DFT results

WV4(10-11) surface in R-3m, rhombohedral, 10.6-Å-thick slab by r2SCAN+SOC -> theoretical band gap 0.00 eV
Np4AsP3 in Im-3m, cubic by HSE06 -> density of states within about 0.4 eV of the Fermi level 0.640 states/eV per atom, spin polarisation near the Fermi level 77.78 %, largest spin moment on one atom 3.574 μB
BiSrK in P4/nmm, tetragonal by r2SCAN -> theoretical band gap 1.13 eV
YAsTe in Pnma, (001) surface, 6.0 Å film by PBEsol -> theoretical band gap 0.00 eV